DFT results

| Formula | Symmetry | Functional | Result |
|---|---|---|---|
| monoclinic K₃LaEr₂S₆ | C2/m, monoclinic | r2SCAN+rVV10 | DOS effective mass md* of the conduction band 1.4 mₑ; Nc at room temperature 4.1e+19 per cm³; energy difference between the first and second conduction bands 0.31 eV; mh 1.0 mₑ; hole density-of-states effective mass 1.8 mₑ; valence band effective density of states Nv at room temperature 6.3e+19 per cm³ |
| Rb4K3O2I3 | Immm | r2SCAN+rVV10 | V/N 35 Å³ per atom |
| Ba2RhN2 | I4/mmm | r²SCAN | shortest Rh–N distance 1.84 Å; shortest Ba–N distance 2.83 Å |
| tetragonal V₅FeSi₂ | P4̄m2, tetragonal | r²SCAN | ΔEf -0.5 eV atom⁻¹ |
| rhombohedral Ir₃Cu | R3̄m, rhombohedral | r²SCAN | average Bader volume of Ir 14.7 Å^3; average Bader volume of Cu 10.7 Å^3 |
| orthorhombic TlCuHfSe₃ | Cmcm, orthorhombic | r2SCAN shifted to the HSE06 gap | refractive index in the long-wavelength limit 3.10; high-frequency relative permittivity 9.64; n(589 nm) 3.51; birefringence Δn at long wavelengths 0.276; birefringence (λ = 589 nm) 0.576; direct absorption onset at α = 1 μm⁻¹ 1.36 eV |
| orthorhombic CCl₂F₂ | Fdd2, orthorhombic | r2SCAN+rVV10 | ratio of bulk to shear moduli (K/G) 2.64; P-wave velocity VP 2.53 km/s; shear wave velocity 1.27 km/s; mean sound velocity vm 1.42 km/s; Debye temperature θD 160 K; theoretical minimum κL 0.40 W m⁻¹ K⁻¹ |
| monoclinic Sc₈Zr₂In | C2/m, monoclinic | r²SCAN | V/N 24 Å³ per atom |